First-principles data

MS0 gives Mg3BN3 (P4/mmm) (-0.8% biaxial strain in the (001) plane) a theoretical band-gap energy of 0.8 eV.
r2SCAN gives SiO2 (silica) (C2221) (pressure: 2 GPa) a theoretical band-gap energy of 6.5 eV. Experiment gives SiO2 (amorphous, fused silica) at ambient pressure a band gap of 8.9 eV.